DFT (r2SCAN) predicts that Ce$_{6}$ZnSi$_{2}$S$_{14}$ [P3] has a magnetic moment of 0.26 μB/atom.